compound & case & functional & remark & transition-state energy relative to the separated reactants [eV] & E$_{TS}$ − E$_{IS}$, with the adsorbed state as initial state (IS) [eV] \\
\hline
amorphous SiO2 with 4.1 OH per nm² & reaction MoF6 → MoF5* + F* at a full inhibitor layer of (dimethylamino)trimethylsilane (bound by SiMe3(NMe2) + H* → SiC3H9* + C2H7N; 2.8 per nm²), 1.45 nm² cell & rev-vdW-DF2//r2SCAN+rVV10 & not checked against measurements; from a constrained structure, not a true saddle; includes a rearrangement of the surface; one patch of a glass that a learned potential made; the slab has a lower form & 0.87 & 1.14 \\